First-principles data

Al4 Co1 Cu2 [P4/mmm, tetragonal] by DFT (r2SCAN) -> atomic volume 14 A^3/atom
Hf1 Pd8 [I4/mmm, tetragonal], +1% uniaxial strain parallel to [001] by DFT (PBEsol) -> calculated band gap 0.0 eV
Cl4 F1 Na2 Ti1 [P4/mmm, tetragonal] by DFT (LDA) -> N(E) within ~0.2 eV of E_F 0.562 states/eV per atom, spin polarisation near the Fermi level 100 %, largest local spin magnetic moment μ_spin 0.906 Bohr magnetons
Hg3SnTe3S [Cm] by DFT (r2SCAN) -> N(E) within ~0.4 eV of E_F 0.267 states/eV per atom
LiAuBr2 [R-3m] by mBEEF -> heat of formation -1.0 eV/atom
Ba2 La2 S5 [Ima2, orthorhombic] by DFT (PBEsol) -> calculated band gap 2.1 eV
YCuHf2N4 [Cmcm] by WC -> atomic volume 12 A^3/atom
Br3 Tl1 Yb1 [Pm-3m, cubic] by DFT (PBEsol) (remark: doubtful: two programs disagree under PBEsol) -> atomic volume 34 A^3/atom